DFT results

4H-SiC (space group P63mc), Ag on Si's site, 4H polytype, hexagonal (h) Si site, charge -1, 2 unpaired electrons, no free-carrier scattering, 1e20 defects/cm³, averaged over directions by r2SCAN + T-matrix and Boltzmann transport (remark: this method missed its lab check on dopants that give free carriers; the defect's scattering is probably a little low; leaves out scattering by the defect's spin or reorientation; may not be converged in the phonon mesh; rough, as its electronic state depends on the k-points; the force constants are rough; sensitive to a small gap between the defect's levels) -> 300 K lattice thermal conductivity with phonon MFPs boundary-limited to 20 nm 21.8 W/m·K, 300 K lattice thermal conductivity with phonon MFPs boundary-limited to 100 nm 39.6 W/m·K, 300 K lattice thermal conductivity with phonon MFPs boundary-limited to 1000 nm 56.2 W/m·K